Simulation summary

formula & symmetry & method & result \\
\hline
monoclinic RbFe2Br8 & C2/m & r2SCAN meta-GGA & T_N 77 K; T_CW 79 K \\
monoclinic Bi4FeS7 & C2/m & r2SCAN meta-GGA & T_N 82 K \\